Within r2SCAN on r2SCAN+rVV10 geometries, a surface Y atom (bonded to 5 O, and to O of the adsorbate; 1.5 Å below the adsorbate-free surface's top heavy atom; one of 2 alike) beside reacted acetic acid (split into C2H3O2 (on Y) and H (on O)) on hydroxylated (111) surface of bixbyite-type Y₂O₃ with a bridging OH coverage of 3.1 nm⁻² (coverage 0.52 per nm²) (remark: other products may be lower) is found to have a ground-state Bader charge of Y of 2.23 e and a q_Bader(Y) with the core hole (hole charge included) of 2.55 e.